First-principles data

| Compound | Case | Theory | Remark | Result |
|---|---|---|---|---|
| BO(OH) → B(OH) + O (gas phase) | - | PBE0-D3(BJ)//ωB97X-D3(BJ) | not checked against measurements | bond dissociation energy at 0 K 7.71 eV |
| gas-phase reaction Ta(NtBu)(NEtMe)3 → Ta(NtBu)H(NEtMe)2 + MeN=CHMe | - | PBE0-D3(BJ) | not checked against measurements | reaction enthalpy at 298 K 171.6 kJ/mol; ΔS(298 K, 1 bar) for the reaction 193 J/(mol K) |
| amorphous InGaZnO4 of low density (4.75 g/cm³) | O atom (neighbours Zn at 1.84 Å (which has 4 O), In at 2.04 Å (5 O), In at 2.05 Å (5 O)), defect-free, quenched sample 1, 1 eV broadening, energy scale calibrated to ZnO's measured peak | r2SCAN with half a core hole | such values missed their lab check; a learned potential made the glass | leading-edge position of the O K-edge XAS at σ$_{abs}$ = 0.25 Mb 531.34 eV; O K-edge XAS centroid (528–548 eV) 538.91 eV; O K-edge XAS peak position (1st of 3 peaks) 534.8 eV; O K-edge NEXAFS peak energy (2nd peak out of 3) 540.0 eV; hν at O K-edge XAS peak 3 of 3 545.2 eV |
| rutile (TiO$_{2}$) | Al in an interstitial position ($\mathrm{Al_{i}}$) | DD-RSH-CAM | a lower state may be missing; this method missed its lab check on levels | PL band width W(300 K) for hole capture by the +2 state 0.75 eV |
| reaction AlH(Me-amd)* → Al(Me-amd)* + H* on Al/Rh-terminated RhAl(110) | Me-amd: N,N'-dimethylacetamidinate | harmonic transition-state theory on rev-vdW-DF2 | this method missed its lab check on barriers | 200 °C forward rate constant, log10(k/s⁻¹) 12.9; 300 °C forward rate constant, log10(k/s⁻¹) 13.0; 400 °C forward rate constant, log10(k/s⁻¹) 13.0; log10(k$_{rev}$/s⁻¹) at 300 °C, per site at unit coverages 12.6 |
| gas-phase reaction Hf(CH3CH2NCH3)4 + SiH3OH → Hf(CH3CH2NCH3)3(OSiH3) + CH3CH2NHCH3 | second reactant: a molecular model of a lone silanol, in its smallest model; surface modeled: silica | PW6B95-D3(BJ)//ωB97X-D3(BJ) | not checked against measurements | enthalpy of reaction at 298 K -103.3 kJ/mol |
| O/W(110) adlayer system with atomic O | 1.14 nm² of surface per periodic cell | rev-vdW-DF2 | the surface itself rearranges; lies above a mixture of thinner and denser layers in rev-vdW-DF2 | work function at a coverage of 17.6 per nm² 6.85 eV; mean atoms-in-molecules (Bader) net charge per adsorbate at 17.6 per square nanometre -1.03 e |
| the reaction CH2* → CH* + H* on Al-terminated γ-TiAl(110) | - | harmonic transition-state theory on optB88-vdW//rev-vdW-DF2 | the same calculation in rev-vdW-DF2 missed its lab check on barriers | 200 °C forward rate constant, log10(k/s⁻¹) 9.2; 300 °C forward rate constant, log10(k/s⁻¹) 9.9; 400 °C forward rate constant, log10(k/s⁻¹) 10.4; log10(k$_{rev}$/s⁻¹) at 300 °C, per site at unit coverages 5.6 |